Calculated properties

Formula	Space group	System	Method	Remark	Result
Nb7Ta	I4/mmm	neutral antisite niobium on the tantalum sublattice (Nb_Ta), 32-atom supercell, Ta-rich conditions	r²SCAN+SOC	doubtful: it includes the strain energy of another functional's geometry	formation energy 0.00 eV
blue gold (AuIn2)	-	lutetium-for-indium substitution (Lu_In), on 1 of 16 sublattice sites	WC	-	density of states within about 0.4 eV of the Fermi energy 0.355 states/eV per atom
Co2Fe5NiPt2	P4mm	(110)-oriented surface, 5.7-Å-thick slab	HSE06	-	WF 4.74 eV
Au3Sb2	-	slab model of the (0001) surface, ≈8 Å thick, Au → Pt substitution at the outermost Au sites	HISS	-	density of states within about 0.2 eV of the Fermi energy 0.498 states/eV per atom
PdTa2	Fmmm	(010)-oriented surface, 12.8-Å-thick slab	r²SCAN+SOC	doubtful: it includes the strain energy of another functional's geometry	surface energy per unit area 2.51 J/m2
Cu4MgP2	C2/m	-	LDA	-	density of states within about 0.4 eV of the Fermi energy 0.145 states/eV per atom
K2RbSb3Sn	Cm	(010)-oriented surface, 4.3-Å-thick slab	HISS+SOC	doubtful: it includes the strain energy of another functional's geometry	surface energy per unit area 0.32 J/m2
HfN4NbZr2	P4/mmm	-	r2SCAN	-	density of states within about 0.4 eV of the Fermi energy 0.320 states/eV per atom
thallous chloroplatinate	Fm-3m	(111)-oriented surface, 16.8-Å-thick slab	HSE06	-	electron affinity 4.55 eV
In2AlSb3	Cmc21	Ge substituting for Al, 1 in 4	vdW-DF2	doubtful: it includes the strain energy of another functional's geometry	substitution energy E_sub 0.34 eV
CN2NbTa2	P3m1	(11-20)-oriented surface, 4.4-Å-thick slab	HSE06	doubtful: it includes the strain energy of another functional's geometry	surface energy per unit area 3.29 J/m2
Au5In2Sb2	P-3m1	(10-11)-oriented surface, 13.7-Å-thick slab	r2SCAN	-	mean distance to the closest neighbouring atom 2.765 Å; slab thickness between the outermost nuclei 11.92 Å; minimum nearest-neighbour distance 2.712 Å
As2In4NP	Pmm2	neutral antisite phosphorus on the arsenic sublattice (P_As), supercell of 32 atoms	HSE06	-	theoretical electronic gap between occupied and empty levels 0.000 eV
AlMnNbRu	F-43m	-	PBEsol	-	net magnetization 0.23 μB/atom
As2GaK2Li	Cmce	(110)-oriented surface, 14.4-Å-thick slab	r²SCAN+rVV10+SOC	-	theoretical smallest direct gap 1.315 eV
Zr3In2Al	P4/mmm	-	PET-OMAD-S (machine-learned potential)	-	c44 82.43 GPa; Hill-averaged Poisson ratio 0.281; longitudinal wave velocity of the polycrystalline aggregate 4.864 km s⁻¹; S-wave velocity of the polycrystalline material 2.682 km s⁻¹; Debye characteristic temperature from elastic data 325.9 K